Computed values

formula; space group; functional; result
Bi1 Er1 K2 Te4; P2/m, No. 10; r²SCAN+rVV10; "nearest neighbours (Er–Te) 3.07 Å; nearest neighbours (Bi–Te) 3.14 Å; nearest neighbours (K–Te) 3.46 Å"
Zr5Ga2Bi; I4/mcm; DFT-r2SCAN; "interband ε2 (0.5 eV) 70; interband ε2 (0.75 eV) 42; interband ε2 (1 eV) 24; interband ε2 (1.25 eV) 19; interband ε2 (1.5 eV) 17; interband ε2 (2 eV) 14"
Au4 Ca3 P2; C2/m, No. 12; DFT-r2SCAN; "states at the Fermi level per eV per atom of its element (Ca 3d) 0.13; states at the Fermi level per eV per atom of its element (Au 5d) 0.053; states at the Fermi level per eV per atom of its element (P 3p) 0.20"
TlPaI6; C2/m; DFT-HSE06; "calculated least direct gap 2.47 eV; calculated band gap with spin-orbit coupling 2.19 eV; calculated least direct gap with spin-orbit coupling 2.25 eV"